{"formula": "V_O + F near the interface of o-Hf0.5Zr0.5O2(100) on amorphous SiO2", "case": "1.9 Å into the amorphous SiO2 from interface 1", "xc": "HSE06", "remark": "one site in one model; the defect moves or rebonds away from this site; a nearby site is lower; a lower state of another sort isn't counted; not checked against measurements", "binding energy (positive if bound) relative to interstitial F 5.9 Å into the amorphous SiO2 (Fermi level at the VBM of orthorhombic Hf0.5Zr0.5O2) [eV]": 3.38}